Computed values

According to DD-r2SCANH, NaLiNb₂S₄ in P3̄m1 has a computed band gap of 1.13 eV.
According to DFT-PBEsol, LiTi₂PbO₆ in C2/c has a computed band gap of 0.00 eV.
According to WC, PtAu₂AgIn₂ in R3m (at 3 GPa) has a computed band gap of 0.00 eV.
According to DFT-r2SCAN, SrMgZnSi₂ in I4̄m2 has a computed band gap of 0.00 eV.
At the DFT (LDA) level, Tl₂WBr₆ in Fm3̄m (-3% biaxial strain in the (111) plane) shows a computed band gap of 0.00 eV.
According to optB88-vdW, Zr₆CrAs₂ in P6̄2m (at 15 GPa) has a computed band gap of 0.00 eV.
According to DFT-r2SCAN, MgCu₂SiSe₄ in Pmn2₁ (+4.5% biaxial strain in the (010) plane) has a computed band gap of 0.97 eV.
According to r2SCAN-L, CsTlTaCl₆ in P3m1 (+3% biaxial strain in the (0001) plane) has a computed band gap of 0.00 eV.
At the DFT-PBEsol level, VPt2Ge in I4/mmm (on the lattice of VNi2Ge) shows a computed band gap of 0.00 eV.
At the WC level, CdSnTe2 in P4/mmm (on the lattice of PbSnTe2) shows a computed band gap of 0.00 eV.
According to DFT-PBEsol, PbGe₃ in R3m has a computed band gap of 0.00 eV.
According to DFT-HSE06, La3CuZrS7 in P63 has a computed band gap of 2.83 eV.